DFT results

Crystal & Space group & Method & Remark & net magnetization [μ_B/atom] \\
\hline
Ba₃PbSn₄O₁₂ & P4mm & r2SCAN & - & 0.00 \\
Ra3SnSi3Se & Cc & r2SCAN+rVV10 & - & 0.00 \\
MgAlBO₄ & P2₁/m & PBE0 & - & 0.00 \\
Hf₁₀CoSb₅ & I422 & r2SCAN & the magnetic order is undecided & 0.10 \\